Simulation summary

compound & symmetry & functional & lowest ω_opt(Γ) (< 0 if imaginary) [cm-1] \\
\hline
LaCrO4 & C2/c & MACE-MPA-0 (machine-learned potential) & 84.22 \\